| Formula | Space group | Functional | Mean atomic volume [Å³/atom] |
|---|---|---|---|
| Hf3Te2 (hafnium telluride) | #139 | SCAN+rVV10 | 24.6 |